CsBSe$_{3}$ (Cc) by r2SCAN+rVV10 => bulk modulus B 19 GPa